First-principles data

Ga2AlIn2N5 (gallium aluminum indium nitride) (space group R3m, rhombohedral) was studied in HSE06, where its formation energy per atom equals -0.39 eV per atom.

TaAgGe2 (tantalum silver germanide) (space group P4/nmm, tetragonal) was studied in PBEsol, where its c33 equals 201.0 GPa, its c44 equals 59.13 GPa, its νH equals 0.321, its vL (polycrystal) equals 4.554 km/s, its S-wave velocity of the polycrystalline material equals 2.340 km/s and its ΘD (elastic) equals 307.3 K.

Nb2Mo2CN3 (space group P2/m, monoclinic) was studied in HSE06 (remark: doubtful: it includes the strain energy of another functional's geometry), where its formation energy per atom equals -0.70 eV per atom.

Within LDA, PbMgSnSe3 (lead magnesium tin selenide) (space group Imm2, orthorhombic) is found to have a volume of 24.5 Å³/atom.

Within HSE06, CdSiN2 (space group I-42d, tetragonal) (ε_biax = -2.4% in the (001) plane) is found to have a computed minimum direct band gap of 3.742 eV, a strain energy Es of 10.04 meV/atom and a mean biaxial stress (tension positive) of -5.875 GPa.

Within r2SCAN, HgBe3S3Se (space group R3m, rhombohedral) ([11-20] axis strained uniaxially by -1%) (remark: without LO-TO splitting) is found to have a maximum zone-center phonon frequency (no LO-TO splitting) of 647 cm⁻¹.

intermetallic Mn2FeIn (space group F-43m, cubic) was studied in PET-OMat-S (machine-learned potential) (remark: not the ground state), where its lowest ω_opt(Γ) (< 0 if imaginary) equals 169.2 cm⁻¹.

Within HSE06, Sn3C (tin carbide) (space group R-3m, rhombohedral) is found to have a density of states N(E) averaged over approximately EF ± 0.2 eV of 0.331 states/eV per atom.